compound; case; method; remark; activation barrier from the adsorbed reactant [eV]; energy of the transition state relative to the gas-phase reactant [eV]
the reaction Hacac* → acac* + H* on Al/Co-terminated CoAl(110); Hacac: acetylacetone (enol), acac: acetylacetonate; r²SCAN+rVV10//rev-vdW-DF2; "the same calculation in rev-vdW-DF2 missed its lab check; the slab's lower magnetic state isn't used"; 0.25; -1.64